First-principles data

Calculations on a (100)-oriented Si3 Sn1 surface in No. 59 (H-capped slab of thickness 10.1 Å) with MS-B86bl yield an IP of 4.78 eV.

With optB88-vdW, we obtain for a (001) film of TlCO2H (about 9 Å thick) an IP of 6.40 eV.

With rVV10, we obtain for a nanosheet of As1 Cl1 Te1 in No. 156 (thickness of 2 layers) (remark: doubtful) an IP of 4.15 eV.

With hybrid DFT (HSE06), we obtain for a (100)-oriented Cd1 O3 V1 surface in No. 62 (14.3 Å slab) an IP of 5.13 eV.